r²SCAN ΔSCF on r²SCAN+rVV10 geometries predicts that a surface Zr atom (bonded to 6 O, and to Cl of the adsorbate; 1.1 Å below the adsorbate-free surface's top heavy atom) beside the adsorbed product of the step O-H* + AlCl3 → O-AlCl2* + HCl on hydroxylated monoclinic ZrO2(001) surface (7.5 bridging OH/nm²) (θ = 0.93 nm⁻²) (remark: its lab check passed, but had no case like this; the product may have lower forms; less sure for a transition metal in a compound) has a core-level Zr 3d5/2 binding-energy shift (relative to the substrate's own line) of 0.00 eV, an initial-state part of the Zr 3d5/2 shift (relative to the substrate's own line) of -0.15 eV and a final-state (screening) part of the Zr 3d5/2 shift (relative to the substrate's own line) of 0.15 eV.